Computed values

Formula & Case & Functional & Remark & Result \\
\hline
amorphous 74SnO$_2$·15.6Ga$_2$O$_3$·10.4ZnO & - & r²SCAN+rVV10 & a learned potential made the glass & harmonic heat capacity (100 K) 0.167 J/(g K); harmonic heat capacity (150 K) 0.251 J/(g K); harmonic heat capacity (200 K) 0.317 J/(g K); harmonic heat capacity (250 K) 0.367 J/(g K); harmonic heat capacity (300 K) 0.404 J/(g K); harmonic heat capacity (400 K) 0.451 J/(g K) \\
amorphous 75.4Al$_2$O$_3$·24.6MgO & - & r²SCAN+rVV10 & a learned potential made the glass & mean Born charge (Al) 2.72 e; mean Born charge (Mg) 2.04 e; mean Born charge (O) -1.84 e \\
amorphous Si$_{74}$H$_{26}$ (at.%, 1.986 g/cm3) & - & r²SCAN+rVV10 & a learned potential made the glass & pressure 0.7 GPa \\
amorphous Ti$_{33.33}$O$_{66.67}$ & S$_\text{O}$ center, mean over sites, Fermi level at the valence band's top, against orthorhombic S8 and O2 molecules & r²SCAN & the same calculation in HSE06 failed its lab check; a learned potential made the glass & formation energy (charge +2) -0.04 eV; formation energy (charge +1) 2.57 eV; formation energy (charge 0) 3.85 eV; formation energy (charge -1) 6.72 eV \\
amorphous W$_{76}$Zn$_{24}$ & - & r²SCAN & a learned potential made the glass & density 16.339 g/cm³; mean coordination 12.56; mean bond length 2.823 Å; formation energy 0.402 eV/atom \\
amorphous Ga50In50 oxide & - & r²SCAN with HSE06's shift & a learned potential made the glass & refractive index at 633 nm 2.009 \\
amorphous Ni32Fe30Ta20P18 & - & r²SCAN & a learned potential made the glass & density 10.2 g/cm³ \\
amorphous La$_{18.18}$Si$_{18.18}$O$_{63.64}$ & N$_\text{O}$ center, mean over sites & HSE & this method missed its lab check; a learned potential made the glass; only 2 of 6 sites gave a value & vertical level above valence band (charge +1 to 0) 2.94 eV; vertical level below conduction band (charge +1 to 0) 2.80 eV \\
amorphous 60Al$_2$O$_3$·40Y$_2$O$_3$ & - & r²SCAN with HSE06's shift & a learned potential made the glass & calculated Tauc gap 5.634 eV; refractive index at 633 nm 1.808 \\
amorphous Si$_{0.4}$Al$_{0.38}$B$_{0.22}$O$_{1.3}$N$_{0.266}$ & - & r²SCAN+rVV10 & a learned potential made the glass & harmonic heat capacity (500 K) 1.03 J/(g K); harmonic heat capacity (600 K) 1.10 J/(g K) \\
amorphous In$_{17}$As$_{35}$Se$_{48}$ & - & r²SCAN with HSE06's shift & a learned potential made the glass & refractive index at 1550 nm 3.078 \\
amorphous 38.5Ta$_2$O$_5$·46.2TiO$_2$·15.4La$_2$O$_3$ & - & r²SCAN+rVV10 & a learned potential made the glass & Cahill-Pohl minimum thermal conductivity at 300 K 0.85 W/(m K); Cahill-Pohl minimum thermal conductivity at high temperature 0.93 W/(m K); longitudinal speed of sound 4.52 km/s; transverse speed of sound 2.42 km/s \\
amorphous 50.4Al$_2$O$_3$·34.6BaO·15SiO$_2$ & - & r²SCAN+rVV10 & a learned potential made the glass & density 3.617 g/cm³; Young's modulus 76.542 GPa; mean coordination of the cations 4.960; mean bond length 2.151 Å; formation energy -3.227 eV/atom \\
amorphous 46.3Al$_2$O$_3$·37.4SiO$_2$·16.3K$_2$O & - & r²SCAN+rVV10 & a learned potential made the glass; the cells have voids & Cahill-Pohl minimum thermal conductivity at 300 K 1.0 W/(m K); Cahill-Pohl minimum thermal conductivity at high temperature 1.2 W/(m K); longitudinal speed of sound 5.79 km/s; transverse speed of sound 3.32 km/s \\
amorphous Ge$_{50}$Si$_{20}$Se$_{30}$ & - & r²SCAN+rVV10 & a learned potential made the glass & density 4.47 g/cm³ \\
amorphous 67.5SiO$_2$·22.7Al$_2$O$_3$·9.8TiO$_2$ & - & r²SCAN & a learned potential made the glass & formation energy -2.989 eV/atom \\